Simulation summary

conversion of surface-bound Zn(C$_{2}$H$_{5}$)$_{2}$ and WO$_{2}$Cl$_{2}$ into surface-bound Zn(C$_{2}$H$_{5}$)$_{2}$Cl and WO$_{2}$Cl on W(110) by rev-vdW-DF2 (remark: this method puts whole depositions too far uphill; a pose with a barely broken bond is lower; a bond is so stretched that an adsorbate may be little more than its pieces) => surface reaction energy ΔE, each adsorbate in its own cell 1.01 eV
a-Ga-Zn-O (cation ratio Ga:Zn = 5:1), O atom (bonded to 2 Ga and 1 Zn; 3.13 Å from the defect) at an O vacancy holding two H (charge +2; as one H on metal and a hydroxyl; the missing O was bonded to 3 Ga; nearest metals Ga at 1.6 Å, Ga at 2.6 Å, Ga at 3.0 Å, Ga at 3.3 Å and Ga at 3.3 Å) by r²SCAN (remark: such values missed their lab check; a learned potential made the glass) => ¹⁷O quadrupole coupling constant (C_Q) 4.65 MHz, electric field gradient asymmetry parameter 0.36
OH-terminated m-HfO$_{2}$(-111) (terminal OH: 2.3 nm⁻², bridging OH: 2.3 nm⁻²), surface Hf atom (bonded to 6 O and H; 1.7 Å below the adsorbate-free surface's top heavy atom) beside intact adsorbed Hf(NEt2)4, adsorbed at a surface density of 0.57 × 10¹⁴ per cm² by HSE06 ΔSCF on r2SCAN+rVV10 geometries (remark: its lab check passed, but had no case like this; its calibration, in a metal, may not carry over; at best metastable, as a reacted form is lower; less sure, as electrons probably drifted into a level that the hole pulls down; less sure for a transition metal in a compound) => Hf 4f7/2 binding energy (referenced to the vacuum level of the adsorbate-free surface, calibrated to one measured line) 21.44 eV
bare (0001)-oriented β-Si$_{3}$N$_{4}$ surface, O atom (bonded to C, and to Si of the surface; one of 2 alike) of intact adsorbed CoCp(CO)2, adsorbed at a surface density of 0.67 × 10¹⁴ per cm² by HSE06 ΔSCF on r2SCAN+rVV10 geometries (remark: its lab check passed, but had no case like this; the surface is metastable, as it has a lower form) => O 1s binding energy (referenced to the vacuum level of the adsorbate-free surface, calibrated to one measured line) 538.00 eV